HSE06 on r2SCAN geometries run on amorphous InGaZnO4 of low density (5.53 g/cm³), O atom (bonded to 1 In, 1 Ga and 1 Zn; to 2 In, 1 Ga and 1 Zn without the defect; 2.18 Å from the defect) at an O vacancy holding one H (charge -1; as H on metal; the missing O was bonded to 2 In and 1 Ga; nearest metals In at 1.9 Å, Ga at 1.9 Å, In at 2.1 Å, Zn at 3.9 Å and Zn at 3.9 Å) (remark: such values missed their lab check; a learned potential made the glass; metals trap two of the electrons, and in HSE06 such forms are almost never as stable as charge +1) finished: ¹⁷O C_Q = 3.27 MHz